Computed values

## ordered Si₀.₅Ge₀.₅ (R3̄m), +1.5% [0001] uniaxial strain, lateral dimensions fixed
Tersoff (force field) results
strain energy per atom: 2.622 meV atom⁻¹
longitudinal stress in uniaxial tension (+) or compression (−): 2.598 GPa